Computed values

Formula; Method; Result
Bi migration along Si³⁺–O–Si⁴⁺ in model C of the Si(110)/SiO₂ interface (across site 5, Si–O–Si bond angle 132°); HSE06 (CP2K, on relaxed structures, arrangements: 3); energy difference for the hop (final minus initial) 0.06 eV
formation of H₃Si–Ga(CH₃)–SiH₃ from Ga(CH₃) and H₃Si–SiH₃ by insertion; MP2 (Psi4); singlet–triplet splitting of the attacking species 218.31 kJ mol⁻¹
O-decorated (112̄2) grain boundary of Ru (interstitial site no. 3); r2SCAN (our DFT code, on a learned potential's structure, mesh ang: 32); grain boundary segregation energy per defect -0.21 eV
the insertion of B(OH) into H3Si-SiH2OH; CCSD(T) at the basis limit; "barrier to insertion 32.13 kJ mol⁻¹; reaction energy E_rxn -181.23 kJ mol⁻¹; singlet–triplet splitting of the attacking species 299.75 kJ mol⁻¹"